Computed values

r2SCAN+rVV10 predicts that Hf$_4$TaReTe$_4$ [Cmmm, No. 65] (remark: the magnetic order is undecided) has a net moment of 0.02 μB per atom.
r²SCAN predicts that Tm$_2$Au$_2$Sn [P4$_2$/mnm, No. 136] has a density of 12.68 g/cm³, an energy above competing phases of 38 meV/atom and a states at Fermi level of 0.27 per eV per atom.